DFT (r2SCAN) run on Al3ZnCu4 (space group Pmma, No. 51) finished: shortest Cu–Al bond length = 2.55 Å, shortest Cu–Zn bond length = 2.58 Å
DFT (r2SCAN) run on Ti5Ta4Nb2 (space group P-1) finished: DOS at E_F with SOC = 1.42 per eV per atom, cohesive energy including spin-orbit coupling = 5.95 eV per atom
DFT (r2SCAN) run on PtPd4MgAs (space group P4/mmm, No. 123) finished: average imaginary part of the interband relative permittivity (800–2500 nm) = 38
DFT (r2SCAN) run on In3AgPd2YLa2 (space group Amm2, No. 38) (remark: metallic, and in good metals electrons carry most of the heat) finished: Pugh ratio (K/G) = 2.96, longitudinal speed of sound = 3.79 km s⁻¹, speed of sound (transverse waves) = 1.83 km s⁻¹, mean acoustic wave velocity = 2.06 km s⁻¹, Debye characteristic temperature = 212 K, glass limit of κ_lat = 0.50 W/(m K)
DFT (r2SCAN) run on AlNiTi (space group P-62m, No. 189) finished: bulk modulus K = 157 GPa
r2SCAN+rVV10 run on TaKCs2Po4 (space group I-42m, No. 121) finished: polonium 6p occupation number per atom = 4.7, Po 6p-band center vs. VBM (occupied states) = -1.31 eV
DFT (r2SCAN) run on CuPd4Mg (space group C2/m, No. 12) finished: palladium 4d occupation number per atom = 9.5, centroid of the occupied Pd 4d PDOS (E_F = 0) = -2.46 eV, copper 3d occupation number per atom = 9.8, centroid of the occupied Cu 3d PDOS (E_F = 0) = -2.17 eV
r2SCAN+rVV10 shifted to the HSE06 gap run on PuHICl (space group R3m) finished: refractive index n (λ → ∞) = 2.07, high-frequency dielectric constant ε_∞ = 4.28, n at 589 nm = 2.13, birefringence in the long-wavelength limit = 0.079, birefringence Δn at 589 nm = 0.107, Abbe's number = 20
r2SCAN shifted to the HSE06 gap run on Zn4RbSbO7 (space group P6_3mc, No. 186) finished: E_onset (direct absorption, α = 1/μm) = 2.88 eV, calculated onset–gap separation (E_onset − E_gap) = 0.03 eV, E_onset (direct absorption, α = 10/μm) = 3.87 eV, absorption coefficient at 589 nm from direct transitions = 0.00 per μm, ideal solar conversion efficiency of a 0.5 micron thick PV cell without phonon-assisted absorption = 5.9 %
r2SCAN+SOC run on K2PdN4O12 (space group P2_1/c, No. 14) finished: valence-band spin splitting = 0.00 meV, coefficient α of the SOC-induced valence-band spin splitting = 0.00 eV Å, conduction-electron spin splitting = 0.00 meV, conduction-band spin-splitting coefficient α = 0.00 eV Å
DFT (r2SCAN) run on YMg2Ga9 (space group P4/mmm) finished: plasma frequency ω_p = 7.10 eV, root mean square (RMS) electron velocity on the Fermi surface = 9.82 ×10⁵ m/s, product of resistivity and mean free path = 10.1 ×10⁻¹⁶ Ω m², minimum plasma frequency = 6.55 eV, max. plasma freq. = 7.36 eV, ρ_0λ along the best axis = 9.61 ×10⁻¹⁶ Ω m²
r2SCAN+rVV10 run on Eu(NO3)3 (space group P21/c) finished: hull distance = 0.0 meV atom⁻¹, cohesive energy = 4.22 eV per atom, volumetric mass density = 3.38 g/cm^3
DFT (r2SCAN) run on CuRhBaSb2 (space group P4/nmm, No. 129) finished: absorption cross section per particle volume (C_abs/V) for a small sphere immersed in water, 400 to 700 nm = 22 μm²/μm³, absorption cross section per particle volume (C_abs/V) for a small sphere immersed in water, 700 to 1350 nm = 6.9 μm²/μm³
r2SCAN+rVV10 run on C6H18AsO6P3S6 (space group P-1, No. 2) finished: sulfur 3p occupation number per atom = 4.5, S 3p-band center vs. VBM (occupied states) = -1.79 eV
DFT (r2SCAN) run on Zn4Pt5Mg (space group P4/mmm, No. 123) finished: platinum 5d occupation number per atom = 9.3, centroid of the occupied Pt 5d PDOS (E_F = 0) = -3.35 eV, zinc 3d occupation number per atom = 10, centroid of the occupied Zn 3d PDOS (E_F = 0) = -7.40 eV
DFT (r2SCAN) run on Al3Ni2Mg2 (space group C2/m, No. 12) finished: Bader partial charge averaged over Mg sites = 1.57 e, Bader partial charge averaged over Ni sites = -3.14 e, Bader partial charge averaged over Al sites = 1.05 e